First-principles data

DFT (r2SCAN) run on LaAgInGa2 (I-4m2) finished: n(La 5d) per atom summed over filled states = 2.1, DOS-weighted average of E − EF over occupied La 5d states = -2.18 eV, n(La 4f) per atom summed over filled states = 0.1, DOS-weighted average of E − EF over occupied La 4f states = -1.56 eV, n(Ag 4d) per atom summed over filled states = 9.7, DOS-weighted average of E − EF over occupied Ag 4d states = -5.19 eV
DFT (r2SCAN) run on hexagonal intermetallic SrCo₂Ga (P6₃/mmc) finished: n(Co 3d) per atom summed over filled states = 7.9, DOS-weighted average of E − EF over occupied Co 3d states = -2.32 eV, n(Ga 4s) per atom summed over filled states = 1.4, DOS-weighted average of E − EF over occupied Ga 4s states = -7.02 eV, n(Ga 4p) per atom summed over filled states = 3.0, DOS-weighted average of E − EF over occupied Ga 4p states = -2.73 eV
DFT (r2SCAN) run on cubic Ra₂GdOsO₆ (radium gadolinium osmium oxide) (Fm3̄m) finished: n(O 2p) per atom summed over filled states = 5.1, centre of gravity of the occupied O 2p states with respect to the top of the valence band = -3.37 eV
r2SCAN+rVV10 run on orthorhombic BaCuScTeSe₂ (Cmcm) finished: n(Ba 5p) per atom summed over filled states = 6.0, centre of gravity of the occupied Ba 5p states with respect to the top of the valence band = -13.71 eV, n(Cu 3d) per atom summed over filled states = 9.8, centre of gravity of the occupied Cu 3d states with respect to the top of the valence band = -2.51 eV, n(Sc 3d) per atom summed over filled states = 1.7, n(Te 5s) per atom summed over filled states = 1.8
DFT (r2SCAN) run on monoclinic Zr₂GaSb (zirconium gallium antimonide) (P2₁/m) finished: n(Sb 5s) per atom summed over filled states = 1.4, DOS-weighted average of E − EF over occupied Sb 5s states = -10.77 eV, n(Sb 5p) per atom summed over filled states = 3.4, DOS-weighted average of E − EF over occupied Sb 5p states = -4.17 eV
r2SCAN+rVV10 run on trigonal Pa₂PI₂ (P3̄m1) finished: n(Pa 6d) per atom summed over filled states = 3.0, n(Pa 5f) per atom summed over filled states = 1.7, DOS-weighted average of E − EF over occupied Pa 5f states = -1.15 eV, n(P 3p) per atom summed over filled states = 3.1, DOS-weighted average of E − EF over occupied P 3p states = -3.55 eV, n(I 5p) per atom summed over filled states = 5.0
DFT (r2SCAN) run on ScPdGe (Pnma) finished: n(Sc 3d) per atom summed over filled states = 1.8, DOS-weighted average of E − EF over occupied Sc 3d states = -2.04 eV, n(Pd 4d) per atom summed over filled states = 9.2, DOS-weighted average of E − EF over occupied Pd 4d states = -3.69 eV, n(Ge 4s) per atom summed over filled states = 1.4, DOS-weighted average of E − EF over occupied Ge 4s states = -9.08 eV
DFT (r2SCAN) run on tetragonal intermetallic Mn₂Pd₉Ga (P4/mmm) finished: n(Mn 3d) per atom summed over filled states = 5.4, DOS-weighted average of E − EF over occupied Mn 3d states = -2.88 eV, n(Pd 4d) per atom summed over filled states = 9.3, DOS-weighted average of E − EF over occupied Pd 4d states = -2.71 eV, n(Ga 4s) per atom summed over filled states = 1.2, DOS-weighted average of E − EF over occupied Ga 4s states = -6.43 eV
r2SCAN+rVV10 run on monoclinic CaSb₄O₄(SO₄)₂(OH)₂·2H₂O (C2/c) finished: n(S 3p) per atom summed over filled states = 1.2, centre of gravity of the occupied S 3p states with respect to the top of the valence band = -6.13 eV, n(O 2p) per atom summed over filled states = 5.0, centre of gravity of the occupied O 2p states with respect to the top of the valence band = -3.19 eV
r2SCAN+U run on MgMnSiO5 (P-1) finished: n(Mn 3d) per atom summed over filled states = 4.8, centre of gravity of the occupied Mn 3d states with respect to the top of the valence band = -4.04 eV, n(Si 3p) per atom summed over filled states = 0.9, centre of gravity of the occupied Si 3p states with respect to the top of the valence band = -4.83 eV, n(O 2p) per atom summed over filled states = 5.1, centre of gravity of the occupied O 2p states with respect to the top of the valence band = -3.10 eV
r2SCAN+rVV10 run on orthorhombic Cs₂LiGeBr₅ (Cmc2₁) finished: n(Cs 5p) per atom summed over filled states = 6.0, centre of gravity of the occupied Cs 5p states with respect to the top of the valence band = -6.96 eV, n(Ge 4s) per atom summed over filled states = 2.0, centre of gravity of the occupied Ge 4s states with respect to the top of the valence band = -5.93 eV, n(Ge 4p) per atom summed over filled states = 1.6, n(Br 4p) per atom summed over filled states = 5.6
r2SCAN+rVV10 run on triclinic C₂₄H₃₈N₄NiO₄P₂S₄ (P1̄) finished: n(C 2p) per atom summed over filled states = 2.8, centre of gravity of the occupied C 2p states with respect to the top of the valence band = -5.65 eV, n(P 3p) per atom summed over filled states = 1.4, centre of gravity of the occupied P 3p states with respect to the top of the valence band = -6.07 eV, n(O 2p) per atom summed over filled states = 4.6, centre of gravity of the occupied O 2p states with respect to the top of the valence band = -5.26 eV
r2SCAN+rVV10 run on trigonal EuTc₂O₈ (europium technetium oxide) (P3̄m1) finished: n(O 2p) per atom summed over filled states = 4.6, DOS-weighted average of E − EF over occupied O 2p states = -5.04 eV
DFT (r2SCAN) run on monoclinic Li₂S₅O₁₆ (C2/c) finished: n(S 3p) per atom summed over filled states = 1.3, centre of gravity of the occupied S 3p states with respect to the top of the valence band = -6.41 eV, n(O 2p) per atom summed over filled states = 4.7, centre of gravity of the occupied O 2p states with respect to the top of the valence band = -3.14 eV
DFT (r2SCAN) run on tetragonal intermetallic LaTiRh (P4/nmm) finished: n(La 5d) per atom summed over filled states = 2.4, DOS-weighted average of E − EF over occupied La 5d states = -1.66 eV, n(La 4f) per atom summed over filled states = 0.1, DOS-weighted average of E − EF over occupied La 4f states = -1.71 eV, n(Ti 3d) per atom summed over filled states = 2.8, DOS-weighted average of E − EF over occupied Ti 3d states = -1.89 eV
r2SCAN+rVV10 run on Cs2ZrIBr5 (I4mm) finished: n(Cs 5p) per atom summed over filled states = 6.0, centre of gravity of the occupied Cs 5p states with respect to the top of the valence band = -7.03 eV, n(Zr 4d) per atom summed over filled states = 2.5, n(I 5p) per atom summed over filled states = 5.4, centre of gravity of the occupied I 5p states with respect to the top of the valence band = -1.02 eV, n(Br 4p) per atom summed over filled states = 5.5
r2SCAN+rVV10 run on Rb2CaCd2Te4 (C2/m) finished: n(Rb 4p) per atom summed over filled states = 6.0, centre of gravity of the occupied Rb 4p states with respect to the top of the valence band = -11.30 eV, n(Cd 4d) per atom summed over filled states = 10, centre of gravity of the occupied Cd 4d states with respect to the top of the valence band = -8.57 eV, n(Te 5s) per atom summed over filled states = 1.9, centre of gravity of the occupied Te 5s states with respect to the top of the valence band = -10.35 eV
DFT (r2SCAN) run on tetragonal SrLaAlO₄ (strontium lanthanum aluminum oxide) (I4mm) finished: n(La 5d) per atom summed over filled states = 1.2, centre of gravity of the occupied La 5d states with respect to the top of the valence band = -2.17 eV, n(La 4f) per atom summed over filled states = 0.2, centre of gravity of the occupied La 4f states with respect to the top of the valence band = -1.38 eV, n(Al 3p) per atom summed over filled states = 0.6, centre of gravity of the occupied Al 3p states with respect to the top of the valence band = -3.46 eV
r2SCAN+rVV10 run on Ba2Bi2O2S3 (C2/m) finished: n(O 2p) per atom summed over filled states = 5.2, centre of gravity of the occupied O 2p states with respect to the top of the valence band = -2.44 eV, n(S 3p) per atom summed over filled states = 5.0, centre of gravity of the occupied S 3p states with respect to the top of the valence band = -1.84 eV
r2SCAN+rVV10 run on rhombohedral Sb₂TeSe₂ (R3m) finished: n(Sb 5s) per atom summed over filled states = 1.9, centre of gravity of the occupied Sb 5s states with respect to the top of the valence band = -8.71 eV, n(Sb 5p) per atom summed over filled states = 2.6, n(Te 5s) per atom summed over filled states = 1.9, centre of gravity of the occupied Te 5s states with respect to the top of the valence band = -11.19 eV, n(Te 5p) per atom summed over filled states = 4.2
DFT (r2SCAN) run on tetragonal intermetallic MgZr₂Rh (P4mm) finished: n(Zr 4d) per atom summed over filled states = 3.1, DOS-weighted average of E − EF over occupied Zr 4d states = -1.60 eV, n(Rh 4d) per atom summed over filled states = 8.5, DOS-weighted average of E − EF over occupied Rh 4d states = -2.73 eV
DFT (r2SCAN) run on hexagonal Tb₃CuSnS₇ (terbium copper tin sulfide) (P6₃) finished: n(Tb 5d) per atom summed over filled states = 1.8, n(Cu 3d) per atom summed over filled states = 9.7, centre of gravity of the occupied Cu 3d states with respect to the top of the valence band = -1.72 eV, n(Sn 5s) per atom summed over filled states = 1.2, centre of gravity of the occupied Sn 5s states with respect to the top of the valence band = -8.71 eV, n(Sn 5p) per atom summed over filled states = 1.9
DFT (r2SCAN) run on cubic Y₄Fe₇Ge₆ (yttrium iron germanide) (Im3̄m) finished: n(Y 4d) per atom summed over filled states = 2.3, DOS-weighted average of E − EF over occupied Y 4d states = -2.38 eV, n(Fe 3d) per atom summed over filled states = 6.7, DOS-weighted average of E − EF over occupied Fe 3d states = -2.20 eV, n(Ge 4s) per atom summed over filled states = 1.4, DOS-weighted average of E − EF over occupied Ge 4s states = -8.84 eV
DFT (r2SCAN) run on orthorhombic Ta₃V₃B₄ (tantalum vanadium boride) (Amm2) finished: n(Ta 5d) per atom summed over filled states = 4.0, DOS-weighted average of E − EF over occupied Ta 5d states = -2.88 eV, n(V 3d) per atom summed over filled states = 3.9, DOS-weighted average of E − EF over occupied V 3d states = -1.74 eV, n(B 2p) per atom summed over filled states = 2.6, DOS-weighted average of E − EF over occupied B 2p states = -3.64 eV
DFT (r2SCAN) run on Fe3Pt2 (Fdd2) finished: n(Fe 3d) per atom summed over filled states = 6.6, DOS-weighted average of E − EF over occupied Fe 3d states = -3.26 eV, n(Pt 5d) per atom summed over filled states = 9.1, DOS-weighted average of E − EF over occupied Pt 5d states = -3.89 eV
r2SCAN+rVV10 run on FeTaTe4 (C2/m) finished: n(Te 5p) per atom summed over filled states = 4.2, DOS-weighted average of E − EF over occupied Te 5p states = -3.39 eV
DFT (r2SCAN) run on hexagonal Sc₆FeAs₂ (scandium iron arsenide) (P6̄2m) finished: n(Sc 3d) per atom summed over filled states = 1.9, DOS-weighted average of E − EF over occupied Sc 3d states = -1.64 eV, n(Fe 3d) per atom summed over filled states = 6.8, DOS-weighted average of E − EF over occupied Fe 3d states = -2.42 eV, n(As 4s) per atom summed over filled states = 1.6, DOS-weighted average of E − EF over occupied As 4s states = -11.48 eV
DFT (r2SCAN) run on triclinic Ca₃SiO₄Br₂ (P1̄) finished: n(Si 3p) per atom summed over filled states = 0.9, centre of gravity of the occupied Si 3p states with respect to the top of the valence band = -3.44 eV, n(O 2p) per atom summed over filled states = 5.3, centre of gravity of the occupied O 2p states with respect to the top of the valence band = -1.87 eV, n(Br 4p) per atom summed over filled states = 5.7, centre of gravity of the occupied Br 4p states with respect to the top of the valence band = -1.43 eV
DFT (r2SCAN) run on rhombohedral Bi₆IrO₁₂ (bismuth iridium oxide) (R3̄) finished: n(Bi 6s) per atom summed over filled states = 1.7, centre of gravity of the occupied Bi 6s states with respect to the top of the valence band = -8.56 eV, n(Bi 6p) per atom summed over filled states = 1.3, centre of gravity of the occupied Bi 6p states with respect to the top of the valence band = -4.02 eV, n(Ir 5d) per atom summed over filled states = 6.1, centre of gravity of the occupied Ir 5d states with respect to the top of the valence band = -4.71 eV
DFT (r2SCAN) run on monoclinic NaBaP₃O₆N₃H₃ (C2/m) finished: n(N 2p) per atom summed over filled states = 4.5, centre of gravity of the occupied N 2p states with respect to the top of the valence band = -4.50 eV, n(H 1s) per atom summed over filled states = 0.4, centre of gravity of the occupied H 1s states with respect to the top of the valence band = -7.28 eV
DFT (r2SCAN) run on tetragonal Ti₂Co₂Ir₂ZnIn (P4̄m2) finished: n(Zn 3d) per atom summed over filled states = 9.9, DOS-weighted average of E − EF over occupied Zn 3d states = -7.00 eV, n(In 5s) per atom summed over filled states = 1.2, DOS-weighted average of E − EF over occupied In 5s states = -7.04 eV, n(In 5p) per atom summed over filled states = 2.7, DOS-weighted average of E − EF over occupied In 5p states = -3.68 eV
DFT (r2SCAN) run on Sr2MgIr3Ga4 (P-4m2) finished: n(Ir 5d) per atom summed over filled states = 8.3, DOS-weighted average of E − EF over occupied Ir 5d states = -2.40 eV, n(Ga 4s) per atom summed over filled states = 1.3, DOS-weighted average of E − EF over occupied Ga 4s states = -6.76 eV, n(Ga 4p) per atom summed over filled states = 2.4, DOS-weighted average of E − EF over occupied Ga 4p states = -2.97 eV